Compound; Space group; System; Theory; Remark; Result
CsTlSiCl5Br; Imm2; -; PBEsol; -; average volume per atom 27.5 Å^3/atom
rhombohedral BiFeO3; R3c; (0001) in-plane biaxial strain of -3%; PBEsol; -; calculated smallest valence-to-conduction band gap at the same k-point 0.779 eV
Ti3Sn; Pm-3m; -; HSE06; without LO-TO splitting; highest-frequency Γ mode without LO–TO splitting 259 1/cm
Ba2IrAgC; P4/mmm; -; MACE-MPA-0 (machine-learned potential); -; bulk modulus B 51 GPa
W3Se4Te2; P-3m1; -; r2SCAN+rVV10; -; "density ρ 9.246 g cm⁻³; average nearest-neighbor distance 2.586 Å; cell length a 3.370 Å; unit cell dimension c 20.50 Å; mean W-site bond distance (CN = 6) 2.609 Å"
AuRhO2; R-3m; -; r2SCAN; -; "elastic modulus C33 394.7 GPa; elastic modulus C44 30.09 GPa; ν_H 0.377; longitudinal sound speed in the polycrystalline material 4.870 km/s; transverse elastic wave velocity in the polycrystal 2.167 km/s; Θ_D (elastic) 311.7 K"
Ta4Nb3; P6/mmm; -; PBEsol; -; average DOS within approximately ±0.4 eV of the Fermi level 0.969 states/eV per atom
InGa4PSb4; R3m; -; r2SCAN; without LO-TO splitting; highest-frequency Γ mode without LO–TO splitting 315 1/cm
Ca4N2ClI; P-6m2; at 2 GPa; TPSSh; -; calculated smallest valence-to-conduction band gap at the same k-point 3.247 eV
Nb3Co; Pm-3n; -; HSE06; -; calculated band-gap energy 0.00 eV
Al4BAs5; R3m; -; PBEsol; -; lowest zone-center optical phonon frequency (negative if imaginary) 49.35 1/cm
Heusler MgNi2In; Fm-3m; -; LAK; -; average volume per atom 14.9 Å^3/atom